DFT results

CuGa3As2Te2 [P-4m2] by PET-OMat-S (machine-learned potential) => volume per atom 26 A^3/atom
intermetallic FeAu2Rh [I-4m2], at 4 GPa by vdW-DF2 => net spin moment 1.0 μB/atom
LaMo2B2N [I4/mmm] by PBEsol+DMFT => calculated electronic band gap 0.0 eV
HgZn3Se2Te2 [P3m1] by SevenNet-0+D3(BJ) (machine-learned potential) => bulk modulus K 51 GPa
BaSrMoWO8 [I-4m2] by PET-MAD-S 1.6 (machine-learned potential) => bulk modulus K 62 GPa
BeZnS2 [P-4m2], -1.5% uniaxial strain along [001] by mBEEF => volume per atom 17 A^3/atom
cadmium mercury zinc sulfide Cd2HgZnS4 [Pmm2] by PBEsol+D3(BJ) => electron effective mass 0.11 mₑ
magnesium lead selenide Mg2PbSe4 [I-42m] by HSE06 => C13 21.51 GPa, C33 36.71 GPa, C44 19.28 GPa, isotropic Poisson ratio (VRH) 0.282, longitudinal sound speed in the polycrystalline material 2.918 km s⁻¹, S-wave velocity of the polycrystalline material 1.608 km s⁻¹
o-MAX TiMo2AlC2 by optPBE-vdW => ΔHf -0.5 eV/atom
TaNbSb2O10 [Amm2] by r2SCAN => ΔHf -2.1 eV/atom
rubidium rhodium oxide Rb4RhO4 [C2/m] by r²SCAN+rVV10 (remark: doubtful) => orientationally averaged effective hole mass (harmonic average) 5.249 mₑ
cadmium cobalt germanide CdCo3Ge2 [P6/mmm] by PBEsol+SOC => net spin moment 0.2 μB/atom
intermetallic BaPd2Ag4 [I4/mmm] by HSE06 => mean density of states in a window of roughly ±0.2 eV centred on EF 0.228 states/eV per atom, G_VRH 24.44 GPa, aggregate Young's modulus Y (VRH) 66.00 GPa, C11 98.51 GPa, C12 80.66 GPa, C13 42.25 GPa
tungsten germanide WGe2 [I4/mmm], +2% biaxial strain in the (001) plane by SevenNet-l3i5 (machine-learned potential) => ΔE vs. the undeformed cell 12.30 meV atom⁻¹, average in-plane normal stress (+ tensile, − compressive) 6.165 GPa
calcium lutetium sulfide CaLuS2 [P6_3/mmc] by PET-OMAD-S (machine-learned potential) => G_VRH 34.80 GPa, aggregate Young's modulus Y (VRH) 89.61 GPa, C11 104.5 GPa, C12 51.09 GPa, C13 50.64 GPa, C33 119.6 GPa
PbSn5Se6 [C2/m] by PBEsol => ΔHf -0.5 eV/atom
Cd2HgZnTe4 [P3m1] by PET-MAD-S 1.6+D3(BJ) (machine-learned potential) => ΔHf -0.4 eV/atom
CsNaTa2O6 [Fm-3m] by MACE-MPA-0+D3(BJ) (machine-learned potential) => ΔHf -2.7 eV/atom
C3ClN [P2_1/m] by vdW-DF3-opt1 => lowest zone-center optical phonon frequency (negative if imaginary) 52.00 cm-1
tungsten molybdenum carbide WMoC2 [Pmm2] by HSE06 => calculated electronic band gap 0.0 eV [observed: WMoC2 (hexagonal, P-6m2): band gap = 0 eV (a metal, no gap)]
yttrium gallium aluminum nitride YGaAlN3 [P6_3mc], on the lattice of ScGaAlN3 by r2SCAN => calculated electronic band gap 2.7 eV
intermetallic TiPdAu [I4mm], -1.5% biaxial strain in the (110) plane by PET-OMAD-S (machine-learned potential) => lowest zone-center optical phonon frequency (negative if imaginary) 133.5 cm-1
intermetallic HfZr2Ru3 [P4/mmm], -1.5% uniaxial strain along [001] by OFR2 => mean density of states in a window of roughly ±0.2 eV centred on EF 0.274 states/eV per atom, ΔE vs. the undeformed cell 4.090 meV atom⁻¹, axial stress under uniaxial loading (tensile positive) -5.075 GPa
SnGeC6 [P3m1] by PET-MAD-S 1.6 (machine-learned potential) => volume per atom 10 A^3/atom